We ran PBEsol on rescaled r2SCAN geometries on decohesion between adjacent (211) planes in Si (elemental silicon) (Fd-3m) (one atomic layer split between the two cleavage faces) (remark: not checked against measurements; may depend on the slab's thickness; the slab may have begun to change phase, so it may depend on the thickness; may be of another magnetic state) and found that its ideal work of separation to form two surfaces relaxed with (1×1) periodicity is 3.04 J m⁻².
When the C recoil in SiC (carborundum) (F-43m) (20.6 eV transferred to an atom coordinated to 4 Si, single event, 184 atoms per cell, 0 K, initial momentum along [0.17 -1 0.01], 48° off the direction to a bonded atom, C lying 4.3 Å downrange at a lateral offset of 0.7 Å) is calculated with r2SCAN molecular dynamics, the time of maximum E_pot is 51.4 fs, the PKA displacement at the potential energy maximum is 2.99 Å, the d_min(C–C) reached in the cell is 1.17 Å, the minimum C–Si pair separation r_min attained in the simulation box is 1.49 Å and the d_min(Si–Si) reached in the cell is 2.19 Å.
When the (213) twin GB in NiSi (MnP prototype) is calculated with LAK + Landauer transport (remark: the same calculation in r2SCAN missed its lab check on pure metals' clean boundaries), the areal resistance is 2.55 fΩ m², the mean electron reflectance is 60.6 % and the Landauer–Büttiker conductance per unit area is 0.2371 ×10¹⁵ S/m².
When a Hf atom (in C7H11HfN; bonded to N and 5 C, and to 2 O of the surface) of the adsorbed product of the step O-H* + O-Hf(C5H5)(NMe2)2* → (O)2Hf(C5H5)(NMe2)* + HNMe2 (earlier: HfCp(NMe2)3 binds at O-H and loses NMe2 as HNMe2) on hydroxylated monoclinic ZrO2 (-111) facet with 4.5 μ-OH groups per nm² (θ = 0.75 nm⁻²) is calculated with PBEsol ΔSCF on r2SCAN+rVV10 geometries (remark: its lab check passed, but had no case like this; its calibration, in a metal, may not carry over; the product may have lower forms; less sure for a transition metal in a compound), the Hf 4f7/2 XPS peak position on a binding-energy scale zeroed at the adsorbate-free surface's vacuum level and calibrated with one measured line is 20.24 eV.
When LuPt (Pnma) (r2SCAN-relaxed structure, b < c < a) is calculated with HSE06 + Boltzmann transport with a constant mean free path (remark: the same calculation in r2SCAN missed its lab check; a component's sign depends on the scattering that is assumed), the weak-field ordinary Hall coefficient at 295 K with the magnetic field along the a axis is -1.26 ×10⁻¹⁰ m³/C, the ordinary Hall coefficient for B ∥ b and ωcτ ≪ 1 at 295 K (RH < 0 for electrons) is -0.554 ×10⁻¹⁰ m³/C, the low-field ordinary Hall coeff. (295 K, B ∥ c, n-type negative) is 0.625 ×10⁻¹⁰ m³/C and the ordinary ⟨RH⟩ (295 K, B → 0, orientation average) is -0.396 ×10⁻¹⁰ m³/C.
We ran B2GP-PLYP-D3(BJ)//ωB97X-D3(BJ) on gas-phase PtCl2(CO) fragmentation yielding PtCl2 and CO (remark: not checked against measurements) and found that its BDE(0 K) is 1.82 eV.
We ran r2SCAN + T-matrix and Boltzmann transport on a rhenium atom occupying an aluminum lattice site in 2H-aluminium nitride (defect conc. 1E20/cm3, q = +2, 2 unpaired e⁻, excl. free-carrier scattering) (remark: this method missed its lab check on dopants that give free carriers; the defect's scattering is probably a little low; leaves out scattering by the defect's spin or reorientation) and found that its phonon thermal conductivity normal to the c-axis at 300 K is 100 W/m·K and its c-axis lattice thermal conductivity κL at 300 K is 103 W/m·K.
When a single Ta adatom on bare tetragonal W2N(001), of the β-Mo2N type (unreacted with the surface) is calculated with r2SCAN+rVV10 (remark: this method missed its lab check; rests on an intact structure that is metastable against reacting with the surface; the slab's magnetism may be an artefact; the surface is metastable, as it has a lower form), the E_bind vs. free atom (> 0 if bound) is 6.72 eV.
When Ti5/Cu(111) (most favorable lying-down configuration) is calculated with r2SCAN+rVV10, the smallest Ti-Ti separation within the cluster is 2.57 Å, the distance to the nearest surface Cu atom is 2.50 Å, the qB(cluster) is 2.88 e, the Hirshfeld net spin population N↑ − N↓ of the cluster is 0.0 μ_B and the adhesion energy of the cluster to the support, without cluster relaxation energy (positive = attractive) is 11.83 eV.
We ran HSE06 ΔSCF on r2SCAN geometries on an O atom (neighbours Ga at 1.79 Å (which has 4 O), Ga at 1.91 Å (5 O), Ga at 2.19 Å (4 O); 2.47 Å from the defect) at an O vacancy holding one H (charge -1; as H on metal; the missing O was bonded to 3 Ga; nearest metals Ga at 1.7 Å, Ga at 1.9 Å, Ga at 2.2 Å, Ga at 2.7 Å and Ga at 3.2 Å) in non-crystalline Ga2O3 (remark: not checked against measurements; a learned potential made the glass; metals trap two of the electrons, and in HSE06 such forms are almost never as stable as charge +1; without the cell's charged background, about 0.2 eV higher per unit of positive charge) and found that its XPS chemical shift ΔEb of the O 1s level relative to its mean in the defect-free film is -0.94 eV.
We ran ωB97M-V//PBE0-D3(BJ) on gaseous NiBr2 and found that its relative energy of the broken-symmetry singlet (triplet = 0) is 65.0 kJ mol⁻¹.
When Sn(iPr)(NMe2)3 adsorbed on α-cristobalite SiO2(101) with 4.9 single silanols per nm² (coverage 0.61 per nm², reacted: SnC9H27N3 (with H2 from the surface, on O)) is calculated with rev-vdW-DF2//r2SCAN+rVV10 (remark: the same calculation in r2SCAN+rVV10 missed its lab check; other products may be lower), the E_ads for reactive adsorption from the gas phase (negative if exothermic) is -1.83 eV.
When dissociative electron attachment to gas-phase C2HF5 forming CHF2⁻ and CF3 (parent molecule: pentafluoroethane) is calculated with PBE0-D3(BJ)//ωB97X-D3(BJ) (remark: not checked against measurements), the minimum energy thermochemically required for the reaction at 0 K is 3.38 eV.
We ran rev-vdW-DF2//r2SCAN+rVV10 on an inhibitor layer of pivalic acid (bound by tBuCOOH → C5H9O2* + ½ H2) on clean TiN (100) facet (simulation cell cross-section 1.78 nm²) (remark: r2SCAN+rVV10 missed its lab check on layers' densities and losses; its electronic state is in doubt) and found that its differential reaction energy per molecule between coverages of 0 and 0.6 nm⁻² is -2.32 eV, its differential reaction energy per molecule between coverages of 0.6 and 1.1 nm⁻² is -2.37 eV, its differential reaction energy per molecule between coverages of 1.1 and 1.7 nm⁻² is -2.42 eV, its differential reaction energy per molecule between coverages of 1.7 and 2.2 nm⁻² is -2.47 eV, its differential reaction energy per molecule between coverages of 2.2 and 2.8 nm⁻² is -2.52 eV and its differential reaction energy per molecule between coverages of 2.8 and 3.4 nm⁻² is -1.86 eV.
We ran HSE06 on t-phase Hf0.5Zr0.5O2 (space group P42/nmc) with 6.25 cation% Si (no applied stress, one SQS realization with cell contents Hf15Zr15Si2O64) (remark: the same calculation in r2SCAN+rVV10 missed its lab check; the tetragonal cell is distorted, and is tetragonal only on average; the cell is held, and may deform if free; functionals disagree widely) and found that its mean strain-clamped static permittivity, electronic plus ionic is 60.8, its lowest principal static dielectric constant at constant strain is 20.1, its intermediate principal clamped static permittivity ε^S is 43.0 and its largest principal static relative permittivity ε^S is 119.5.
We ran r2SCAN+rVV10 on rescaled rev-vdW-DF2 geometries on H diffusion into the stepped Mo(321) surface (14.4 at./nm² of adsorbed H (8 per simulation cell), surface-to-subsurface migration of the weakest-bound atom between its most stable sites, final depth up to 2.15 Å, others as surface spectators) (remark: not checked against measurements) and found that its ZPE-uncorrected overall barrier is 0.88 eV.
We ran PBEsol on the Ag solute atom at the (111) surface of Ni (nickel) (Fm-3m) (unreconstructed stepped (332) surface, 11.3 Å wide terraces, close-packed B steps with triangular microfacets, decorated with one Ag adatom every 7.3 Å along the edge) (remark: converged only to about 0.04 eV) and found that its WF shift vs. the pristine surface is -0.18 eV.
When a vacancy of Ga next to interstitial H in zinc-blende GaAs (F-43m) (charge -1, spin 1/2, about Cs symmetry, nucleus: As with 4 Ga at 2.45 to 2.47 Å, 4.15 Å from the atom with the most spin, mean of 2 alike) is calculated with r2SCAN on HSE06 geometries (remark: probably depends on the cell's size), the net spin within the atom's Voronoi cell is 0.023 electrons.
We ran LDA on Ce-substituted wurtzite Zn0.67Mg0.33O (cation-site fraction 4.17%) with compensating cation vacancies (cation-site fraction 4.17%) (no applied stress, one SQS realization with cell contents Zn28Mg16Ce2O48) (remark: not checked against measurements) and found that its a-axis lattice parameter is 3.254 Å and its c-axis lattice parameter is 5.017 Å.
We ran ωB97M-V//ωB97X-D3(BJ) on the gas-phase dissociation BF3(NH3) → BF3 + NH3 (remark: not checked against measurements) and found that its BDE(0 K) is 0.83 eV.
When B on N's site in InAl7N8 (Cm) (an ordered alloy, on the 2a site with 4 Al neighbours at a mean 1.94 Å) is calculated with DD-RSH-CAM, the luminescence band width at 300 K for capture of an electron by the defect with charge +1 is 0.60 eV.
We ran PBE0-D3(BJ)//ωB97X-D3(BJ) on the reactant-complex minimum on the gas-phase potential energy surface for the oxidative addition Ru(CO)4 + HI → RuHI(CO)4 (multiplicity = 1) (remark: not checked against measurements) and found that its ΔH(298 K) relative to separated reactants is -54.1 kJ mol⁻¹.
When a random distribution of Si on the Pt sublattice of Pt2Si (diplatinum silicide) (I4/mmm) (9% of Pt sites, equivalent to 6.1 per 100 total lattice sites, no thermal vibrations, isotropic average) is calculated with LDA + Kubo-Greenwood on PBEsol geometries (remark: not checked against measurements; over 15% unsure, as the sampled cells differ; spin-orbit coupling, which is left out, would probably raise it; even the perfect host changes shape in PBEsol, so it may not keep this structure; many defects may have changed form on relaxing; a cell changed shape, which a film might not allow), the residual resistivity ρ0 is 70.3 uOhm cm and the residual electrical resistivity normalized by defect concentration is 12 μΩ cm per % of sites.
We ran ωB97M-V//ωB97X-D3(BJ) on the gas-phase dissociative ionization e⁻ + HfF4(OH2) → HfF4⁺ + H2O + 2 e⁻ (remark: not checked against measurements) and found that its minimum energy thermochemically required for the reaction at 0 K is 14.79 eV.